HSE06-D3(BJ)//r2SCAN+rVV10 gives the reaction O-H* + SiMe3(NC4H8) → O-SiMe2(NC4H8)* + CH4 (first ligand exchange) on amorphous SiO₂ with 4.1 OH/nm² (1.45 nm² cell) (remark: not checked against measurements; one patch of a glass that a learned potential made; the reference surface relaxed to a lower form) a binding energy before reaction (negative if bound) of -1.22 eV, a reaction energy with both reactants and products at infinite separation of -1.80 eV, an energy of reaction from isolated reactants to isolated products, at the best site identified of -2.31 eV, a reaction energy ΔE, separated reactants → adsorbed products (before desorption) of -1.93 eV and a desorption energy E_des (gaseous product) of 0.13 eV.

ωB97M-V//r2SCAN+rVV10 predicts that the reaction O-H* + ZrCp(NMe2)3 → O-Zr(C5H5)(NMe2)2* + HNMe2 (first ligand exchange) on amorphous Ta₂O₅ with 4.7 OH/nm² (1.27 nm² cell) (remark: not checked against measurements; one patch of a glass that a learned potential made) has a binding energy before reaction (negative if bound) of -1.50 eV, a reaction energy with both reactants and products at infinite separation of -1.90 eV, an energy of reaction from isolated reactants to isolated products, at the best site identified of -2.04 eV, a reaction energy ΔE, separated reactants → adsorbed products (before desorption) of -2.96 eV and a desorption energy E_des (gaseous product) of 1.07 eV.

RPBE//r2SCAN+rVV10 predicts that the etch step (*Ge)2(*SiCl)SiCl + HCl(g) → (*Ge)2SiCl2 + *SiHCl (HCl breaking the Si-Si dimer bond; Ge in place of two of the site's Si neighbours) on Si(100)-(2×1):Cl with one Cl on each dimer atom (1.18 nm² cell) (remark: not checked against measurements) has an initial-state adsorption energy E_ads (negative values indicate binding) of 0.05 eV and a reaction energy from the separated reactants to the product of 0.80 eV.

r2SCAN+rVV10 gives the ligand transfer F* + HCl → Cl* + HF, which hands Cl to a top In atom (originally bonded to 3 O and 3 F) on surface-fluorinated bixbyite In₂O₃(111) (F coverage: 3.4 atoms/nm²) (1.78 nm² cell) (remark: not checked against measurements) an initial-state adsorption energy E_ads (negative values indicate binding) of -0.22 eV, an energy of the separated products relative to the separated reactants of -0.39 eV, a reaction energy before product desorption, relative to the separated reactants of -1.49 eV and a desorption energy of the product molecule of 1.10 eV.

r2SCAN+rVV10 predicts that the reaction N-SiH2(NEt2)* + H → N-SiH2(NEtCHMe)* + H2 (hydrogen abstraction by a radical; following N-H* + SiH2(NEt2)2 → N-SiH2(NEt2)* + HNEt2; the grafted Si is bonded to one NH of the surface) on (0001) surface of β-Si₃N₄ covered by 6.0 NH₂ and 6.0 NH per nm² (1.50 nm² cell) (remark: not checked against measurements) has a binding energy before reaction (negative if bound) of -0.10 eV, a reaction energy with both reactants and products at infinite separation of -0.66 eV, a reaction energy ΔE, separated reactants → adsorbed products (before desorption) of -0.71 eV and a desorption energy E_des (gaseous product) of 0.04 eV.

HSE06-D3(BJ)//r2SCAN+rVV10 with a ωB97M-V cluster correction predicts that the etch step (*Ge)2SiF2 + HF(g) → (*Ge)SiF3 + *GeH (HF breaking the Si-Ge back bond; once the site has reacted with 1 F2) on Si₀.₅Ge₀.₅(100) 2×1 with a single F bonded to each dimer atom (at a site where one Si atom starts bonded to F at 1.58, F at 1.59, Ge at 2.37, Ge at 2.37 Å, 1.22 nm² cell) (remark: not checked against measurements; one random arrangement of the alloy) has an initial-state adsorption energy E_ads (negative values indicate binding) of -0.45 eV and a reaction energy from the separated reactants to the product of -1.06 eV.

RPBE//r2SCAN+rVV10 gives the ligand transfer F* + GaCl3 → Cl* + GaFCl2, which hands Cl to a top Hf atom (originally bonded to 5 F and 3 O) on surface-fluorinated monoclinic HfO₂(1̄11) (F coverage: 18.3 atoms/nm²) (1.31 nm² cell) (remark: not checked against measurements; the starting site has a lower form; the surface is metastable, as it has a lower form) an initial-state adsorption energy E_ads (negative values indicate binding) of 0.41 eV.

ωB97M-V//r2SCAN+rVV10 gives the ligand transfer O* + NbF5 → O-NbF4* + F*, which hands F to a top Zn atom (originally bonded to 3 O) on adsorbate-free wurtzite ZnO(101̄0) (1.34 nm² cell) (remark: not checked against measurements) an initial-state adsorption energy E_ads (negative values indicate binding) of -3.07 eV and a reaction energy from the separated reactants to the product of -2.72 eV.

r2SCAN+rVV10 predicts that the reaction SiH2Cl2(g) → SiH2Cl* + Cl* (dissociative adsorption) at the two atoms of one dimer (bare Ge and bare Ge) on H-precovered Si₀.₇₅Ge₀.₂₅(001)-(2×1), reaction site excepted, under −1.0% epitaxial strain to match Si (2.36 nm² cell) (remark: not checked against measurements; one random arrangement of the alloy) has a binding energy before reaction (negative if bound) of -0.41 eV and a reaction energy relative to the separated reactants of -1.64 eV.

RPBE//r2SCAN+rVV10 predicts that the reaction H2O(g) → OH* + H* (dissociative adsorption; OH goes to the Si atom and H to the C atom) at an atom of a step's edge and a top atom bonded to it (bare C and bare Si) on 4H-SiC(0001) with bilayer-height steps and H termination away from the reaction site (2.62 nm² cell) (remark: not checked against measurements) has a binding energy before reaction (negative if bound) of -0.68 eV and a reaction energy relative to the separated reactants of -3.31 eV.

r2SCAN+rVV10 predicts that the reaction AsH3(g) → AsH2* + H* (dissociative adsorption; AsH2 goes to the Ga atom and H to the As atom) at the two atoms of one dimer (bare Ga and bare As) on c(4×4)α reconstruction of clean GaAs(001) (the dimer is the middle one of its block, 1.28 nm² cell) (remark: not checked against measurements) has a binding energy before reaction (negative if bound) of -0.64 eV and a reaction energy relative to the separated reactants of -0.65 eV.

r2SCAN+rVV10 gives the reaction SiH2Cl2(g) → SiHCl2* + H* (dissociative adsorption) at the two atoms of one dimer (bare Si and bare Si) on clean Si(001)-2×1, with one Sn atom in the nearest like top site that isn't bonded to the site (2.36 nm² cell) (remark: not checked against measurements) a binding energy before reaction (negative if bound) of -0.53 eV and a reaction energy relative to the separated reactants of -2.34 eV.

r2SCAN+rVV10 gives the etch step (*Ge)3GeF + H2O(g) → (*Ge)2GeF(OH) + *GeH (H2O breaking the Ge-Ge back bond) on H-terminated Ge(111) (one H per surface Ge atom) (1.25 nm² cell) (remark: not checked against measurements) a binding energy of the reactant to the surface (negative if bound) of -0.31 eV and a reaction energy from separated reactants to product of 0.50 eV.